[r²SCAN+U] Ti2NbO5 (Pmn2_1, #31): magnetic moment = 0.00 μ_B/atom
[r2SCAN] Be2AlCN (P3m1, #156): bulk elastic modulus = 217 GPa
[HSE06] CuMg4V2O10 (P1): computed electronic band gap = 2.89 eV
[r²SCAN+U] wurtzite manganese(II) oxide (P6_3mc, #186): bulk elastic modulus = 118 GPa [lab value: MnO (rock salt, Fm-3m): bulk modulus = 149.22 GPa (280 K, isothermal, pulse ultrasonics)]
[r²SCAN+rVV10] full-Heusler Ba2HgSn: bulk elastic modulus = 30 GPa
[r2SCAN] zinc-blende rhenium mononitride: density = 13.80 g/cm3, cohesive energy per atom = 5.71 eV/atom, N(E_F) = 0.784 per eV per atom
[r2SCAN] PdSi6 (P-3m1, #164): atomic volume = 19.1 A^3/atom
[r²SCAN+rVV10] FeBi (P6_3/mmc, #194) (remark: the magnetic order is undecided): maximum atomic magnetic moment μ_max = 2.82 Bohr magnetons, magnetization = 0.74 T, absolute value of the spin polarization at E_F = 24 %